We ran HSE03 on KLiTe [P4/nmm] (+1% equibiaxial strain in (001)) and found that its computed band gap is 2.99 eV.
When SnGeSi₆ [R3m] (+2.4% equibiaxial strain in (0001)) is calculated with B3PW91 (remark: doubtful: the step to a band edge, which was taken from another method's bands, may not hold here), the computed band gap is 0.87 eV.